Crystal; Symmetry; Method; Result; measured
Au2HgP2; Cmcm, orthorhombic; r²SCAN; "density 10.37 g/cm³; energy above competing phases -87 meV/atom; cohesive energy 3.02 eV/atom; states at Fermi level 0.01 per eV per atom"; -
common salt (NaCl); P6_3/mmc, hexagonal; r²SCAN; "density 1.80 g/cm³; energy above competing phases 59 meV/atom; cohesive energy 3.23 eV/atom"; NaCl (Fm-3m): density 2.16 g/cm³ (300 K), cohesive energy 153 kcal/mol, or 3.32 eV per atom (six-coordinate structure)